Computed values

| Formula | Symmetry | System | Functional | Remark | Result |
|---|---|---|---|---|---|
| MoCo3Si5 | P3m1, No. 156 | - | r²SCAN | - | near-Fermi-level density of states (DOS, window half-width ≈ 0.2 eV) 0.208 states/eV per atom |
| IrRhCoNi | R3m, No. 160 | (11-20) surface plane, 6.6 Å thick film | HSE | - | near-Fermi-level density of states (DOS, window half-width ≈ 0.2 eV) 0.389 states/eV per atom; electron spin polarization in an energy window around E_F 12.72 %; maximum local spin moment 2.270 μB |
| Au7Ag2 | P-31m, No. 162 | (10-10) surface plane, 8.6 Å thick film | PBEsol+SOC | doubtful | near-Fermi-level density of states (DOS, window half-width ≈ 0.2 eV) 0.236 states/eV per atom |
| Ca2Cu2Ga | C2/c, No. 15 | (010) surface plane, 5.6 Å thick film | GGA-PBEsol | - | near-Fermi-level density of states (DOS, window half-width ≈ 0.2 eV) 0.677 states/eV per atom |
| RuRh3 | I4/mmm | (100) surface, 5.7 Å film | HSE | doubtful | near-Fermi-level density of states (DOS, window half-width ≈ 0.2 eV) 0.962 states/eV per atom |
| V2Al3 | P4_132, No. 213 | (001) surface plane, 8.3 Å thick film | r²SCAN | - | near-Fermi-level density of states (DOS, window half-width ≈ 0.2 eV) 0.815 states/eV per atom |
| WPtAu | P4/nmm, No. 129 | - | optB88-vdW | - | near-Fermi-level density of states (DOS, window half-width ≈ 0.2 eV) 0.438 states/eV per atom |
| SrPd5Bi2 | Immm, No. 71 | (001) surface plane, 17.2 Å thick film | mTASK | - | near-Fermi-level density of states (DOS, window half-width ≈ 0.2 eV) 0.517 states/eV per atom |
| YCo2Si2 | I4/mmm, No. 139 | (100) surface plane, 11.5 Å thick film | SCAN+rVV10 | - | near-Fermi-level density of states (DOS, window half-width ≈ 0.2 eV) 0.658 states/eV per atom |
| Fe5Sn | P-3m1, No. 164 | - | SOGGA | - | near-Fermi-level density of states (DOS, window half-width ≈ 0.2 eV) 0.750 states/eV per atom; electron spin polarization in an energy window around E_F -33.16 %; maximum local spin moment 2.521 μB |
| YNi4ZnSn2 | R-3m, No. 166 | (11-20) surface plane, 8.4 Å thick film | r²SCAN | - | near-Fermi-level density of states (DOS, window half-width ≈ 0.2 eV) 0.661 states/eV per atom |
| CaC12 | P6/mmm, No. 191 | nanosheet, number of layers: 2 | DFT-LDA | - | near-Fermi-level density of states (DOS, window half-width ≈ 0.2 eV) 0.193 states/eV per atom |
| V3Ga2 | P4/mbm, No. 127 | (100) surface plane, 13.0 Å thick film | GGA-PBEsol | - | near-Fermi-level density of states (DOS, window half-width ≈ 0.2 eV) 0.852 states/eV per atom |
| BaCuTeO6 | P312, No. 149 | - | r²SCAN | - | near-Fermi-level density of states (DOS, window half-width ≈ 0.2 eV) 0.520 states/eV per atom |
| ScHf5C6 | C2/m, No. 12 | (010) surface plane, 4.9 Å thick film | optB88-vdW | - | near-Fermi-level density of states (DOS, window half-width ≈ 0.2 eV) 0.539 states/eV per atom |
| PtPd8Sn2 | Immm | (001) surface, 5.9 Å film | GGA-PBEsol | doubtful | near-Fermi-level density of states (DOS, window half-width ≈ 0.2 eV) 0.860 states/eV per atom |
| VCu2 | P6/mmm, No. 191 | (10-10) surface plane, 17.9 Å thick film | r2SCAN+rVV10 | - | near-Fermi-level density of states (DOS, window half-width ≈ 0.2 eV) 0.697 states/eV per atom |
| Mg2Zr2Zn | - | thin (001)-oriented layer, thickness ≈ 10 Å, indices referred to the ordered cell | GGA-PBEsol | - | near-Fermi-level density of states (DOS, window half-width ≈ 0.2 eV) 0.754 states/eV per atom |
| Nb2Rh | I4/mcm | - | HSE | - | near-Fermi-level density of states (DOS, window half-width ≈ 0.2 eV) 0.644 states/eV per atom |
| MgHf2Ir3 | P4/mmm | - | DFT-LDA | doubtful | near-Fermi-level density of states (DOS, window half-width ≈ 0.2 eV) 0.451 states/eV per atom |
| Sc4Te4Se | C2/m, No. 12 | (110) surface plane, 15.1 Å thick film | DFT-LDA | - | near-Fermi-level density of states (DOS, window half-width ≈ 0.2 eV) 0.546 states/eV per atom |
| Ti2As | Pnma, No. 62 | (001) surface plane, 16.3 Å thick film | optB88-vdW | - | near-Fermi-level density of states (DOS, window half-width ≈ 0.2 eV) 0.962 states/eV per atom |
| PtAgCu2 | I4/mmm, No. 139 | (100) surface plane, 8.0 Å thick film | r²SCAN | doubtful | near-Fermi-level density of states (DOS, window half-width ≈ 0.2 eV) 0.356 states/eV per atom |
| Ta2W3 | P4/mmm, No. 123 | (101) surface plane, 12.5 Å thick film | HSE12 | - | near-Fermi-level density of states (DOS, window half-width ≈ 0.2 eV) 0.529 states/eV per atom |
| TiCoAl | Cmcm | (001) surface, 10.0 Å film | r²SCAN | - | near-Fermi-level density of states (DOS, window half-width ≈ 0.2 eV) 0.791 states/eV per atom |
| PtCuGa4 | P4/mmm, No. 123 | - | r²SCAN | - | near-Fermi-level density of states (DOS, window half-width ≈ 0.2 eV) 0.311 states/eV per atom |
| MgLa2Cu2 | P4/mbm, No. 127 | - | vdW-DF-C09 | - | near-Fermi-level density of states (DOS, window half-width ≈ 0.2 eV) 0.937 states/eV per atom |
| YMn2Si2 | I4/mmm, No. 139 | (100) surface plane, 7.7 Å thick film | GGA-PBEsol | - | near-Fermi-level density of states (DOS, window half-width ≈ 0.2 eV) 0.653 states/eV per atom; electron spin polarization in an energy window around E_F -19.24 %; maximum local spin moment 2.638 μB |
| Sr4Ca3 | I4/mmm, No. 139 | (101) surface plane, 9.1 Å thick film | HSE | - | near-Fermi-level density of states (DOS, window half-width ≈ 0.2 eV) 1.101 states/eV per atom |
| IrPt8 | I4/mmm, No. 139 | (110) surface plane, 5.9 Å thick film | HSE | - | near-Fermi-level density of states (DOS, window half-width ≈ 0.2 eV) 0.840 states/eV per atom |
| Mg4ScSe5 | I4/mmm, No. 139 | (001) surface plane, 13.7 Å thick film | rev-vdW-DF2 | - | near-Fermi-level density of states (DOS, window half-width ≈ 0.2 eV) 0.306 states/eV per atom |
| MoPtNi2 | I-4m2 | (100) surface, 7.3 Å film | HSE | doubtful: the average over energy may be far from the value at the Fermi level itself, and can even change the other way | near-Fermi-level density of states (DOS, window half-width ≈ 0.2 eV) 0.551 states/eV per atom |